DFT results

Crystal, Symmetry, Case, Functional, Remark, Density of states within about 0.2 eV of the Fermi level [states/eV per atom]
LiFeAs, P4/nmm, "(100) surface, 7.6 Å film", PBE, doubtful, 0.678